Simulation summary

Formula	Symmetry	System	Functional	Relative volume change on going to the NiAs-type phase [%]	E_g(NiAs-type) − E_g(original phase) at the DFT level [eV]
MgTe	F-43m	type: NiAs	the relaxation of a second structure type (r2SCAN+rVV10)	-22.2	-1.72